Computed values

Calculations on the reaction O-H* + GaMe3 → O-GaMe2* + CH4 (first ligand exchange) on hydroxylated m-HfO2(-111) (2.3 terminal OH nm⁻², 2.3 bridging OH nm⁻²) (calculated in a cell of 1.31 square nanometers) with r2SCAN+rVV10 (remark: other bonds change too) yield a TS bond length of the new H-C bond of 1.43 Å, a TS bond length of the new Ga-O bond of 1.92 Å, a saddle-point distance R(O···H) of the bond broken in the reaction of 1.22 Å, a saddle-point distance R(Ga···C) of the bond broken in the reaction of 2.22 Å and a lower bound on the magnitude of the unstable-mode frequency at the transition state of 979 cm-1.

Calculations on the band of the Si-O stretch of OH bonded to Si (mixed with the bend of OH bonded to Si; motion of the slab's own bonds; the higher in wavenumber of 2 such; 2 modes per cell) at the reacting site after the step O-SiMe3* + AlMe2(OiPr) → O-AlMe(OiPr)* + SiMe4 (earlier: SiMe3(NMe2) binds at O-H and loses NMe2 as HNMe2) on α-cristobalite SiO2(101) with a single-silanol density of 4.9 nm⁻² (cell covering 1.6 square nanometres) with DFT-PBEsol (remark: not checked against measurements; the product may have lower forms) yield an infrared intensity I⊥ (per cell, field perpendicular to the surface plane) of 91 km/mol.